Simulation summary

monoclinic HfO2 (space group P21/c), Sc on Hf's site next to a vacancy of O, on the O site with 4 Hf neighbours at a mean 2.20 Å, net spin 1 μB at charge 0 and 0 μB at charge -1, in a metastable form at charge 0 / r²SCAN (remark: such values missed their lab check) / relaxation energy (charge 0, from the geometry of charge -1) 0.93 eV / Huang Rhys factor (charge 0, from the geometry of charge -1) 27 / effective phonon energy (charge 0, along the 0/-1 configuration coordinate) 27 meV / relaxation energy (charge -1, from the geometry of charge 0) 0.91 eV / Huang Rhys factor (charge -1, from the geometry of charge 0) 26 / effective phonon energy (charge -1, along the 0/-1 configuration coordinate) 27 meV
alpha-Al2O3 (space group R-3c), Ag at an interstitial site (Ag_i), charge +2, spin 1/2, about Ci symmetry, nucleus: O with 4 Al at 1.92 to 2.10 Å and 1 Ag at 2.07 Å, 2.07 Å from the atom with the most spin, mean of 4 alike / DD-PBE0 on HSE06 geometries (remark: the sign means little, as η is near 1) / quadrupole coupling eQVzz/h of ¹⁷O 2.78 MHz
Si–C bond breaking by HF molecules in aqueous solution for SiF3–CF3, a cluster model of an unexposed or plasma-treated low-k dielectric film, 3 further explicit waters, etchant at 1 mol/L, associative path / PBE0-D3(BJ)/SMD//B3LYP-D4 (remark: this method missed its lab check) / Gibbs energy barrier at 25 °C (largest rise from the reactants or any minimum reached first) 121.3 kJ/mol / log10 of the Eyring rate per bond in s⁻¹ (25 °C, 1 mol/L of etchant) -8.5
SiO2 on (11-20) 4H-SiC, O atom (bonded to 2 Si at 1.58 to 1.59 Å with an angle of 161°; 4.7 Å from the defect's centre; 4.9 Å into the amorphous SiO2 from the interface) at an O vacancy (charge 0; 2.0 Å into the amorphous SiO2 from the interface) in a stack / PBEsol ΔSCF on HSE06 geometries (remark: atoms' shifts narrowly missed their lab check; one small model of the interface) / core-level O 1s binding-energy shift (relative to the same atom without the defect) 0.02 eV / initial-state part of the O 1s shift (relative to the same atom without the defect) 0.01 eV / final-state (screening) part of the O 1s shift (relative to the same atom without the defect) 0.01 eV
Si2CN4 (space group Aea2), In incorporated on the C sublattice (In_C) / HSE06 (remark: a further charge may be stable; not checked against measurements) / highest stable charge 2 e
CuAu-I ordered InGaAs2 (space group P-4m2), S on As's site next to a vacancy of As, In and Ga in alternate (001) planes (the real alloy is mostly random), charge 0, C1 symmetry, atom: the defect's S, with 2 Ga and 1 In as neighbours / r²SCAN / single-atom (Einstein) wavenumber (stiffest axis, with all other atoms held) 256 cm-1 / single-atom (Einstein) wavenumber (middle axis, with all other atoms held) 239 cm-1 / single-atom (Einstein) wavenumber (softest axis, with all other atoms held) 179 cm-1
reaction Ir(hfac)(CO)2* → Ir(hfac)(CO)* + CO* on Ir(111) precovered with 4.3 C2H5 per nm², 1.61 nm² cell, hfac: hexafluoroacetylacetonate / r2SCAN+rVV10//rev-vdW-DF2 (remark: the same calculation in rev-vdW-DF2 missed its lab check on clean surfaces' barriers; any barrier to entering the layer is left out) / energy of the transition state relative to the gas-phase reactant -2.17 eV
clean wz-ZnO(10-10) surface, ordered monolayer of the phosphonic acid C11H26NO3P (R-PO(OH)2 → RPO3H* + H*, R = 11-aminoundecyl, H* on a surface anion) / rev-vdW-DF2 (remark: not checked against measurements; a small difference, which magnifies errors; at one density or more, protons moved, so the layer isn't quite the equation's product) / reaction energy per added molecule (on going from 2.39 to 2.98 per nm², negative if favourable) -4.2 eV
MoN (space group Pnma), C at an interstitial site (C_i), another low site, C takes a site of N and pushes that atom out, C next to 6 Mo, host N displaced off the lattice sites, 0.07 Å from the nearest ideal N site / r²SCAN / Bader charge of C -1.36 e / Bader volume of C 9.1 Å³
bare Co(0001) surface, C atom (bonded to O and Co, and to 3 Co of the surface; one of 2 alike) of intact adsorbed CoCp(CO)2, coverage 1.19 per nm² / RPBE ΔSCF on r2SCAN+rVV10 geometries (remark: not checked against measurements) / core-level C 1s binding-energy shift (relative to C bonded to O and Co in gaseous CoCp(CO)2, after adding the adsorbate-free surface's work function) -2.38 eV
all-amorphous Al2O3-on-InGaZnO4 stack, Al atom (bonded to 4 O at 1.78 to 1.86 Å and 1 Cl at 2.49 Å; bonded to the added Cl; at the interface) at an O vacancy with added 2 Cl (charge +2; 1.2 Å into the amorphous InGaZnO4 from the interface) in a stack / HSE06 ΔSCF (remark: atoms' shifts narrowly missed their lab check; one small model of the interface; includes a wider rearrangement of the stack; the frozen core made Al's shifts 12% off in test molecules) / core-level Al 2p binding-energy shift (relative to the same atom without the defect) 1.39 eV
Sn in place of Cu at the θ-CuAl2(001) (Al-terminated)/TiN(001) coincidence interface, one solute atom per 0.72 nm², matched at 1:4 surface cells, rotated by 0°, TiN strained by 0.3% and 0.3% / RPBE (remark: the same calculation in r2SCAN missed its lab check; an idealized interface, with no sites tried inside the TiN) / Rice-Wang change in the work of separation per solute atom (negative if embrittling) (solute on the TiN fracture surface) -0.23 eV